Simulation summary

We ran SCAN on B2 RuTa (remark: without LO-TO splitting) and found that its highest-frequency Γ mode without LO–TO splitting is 130 cm^-1.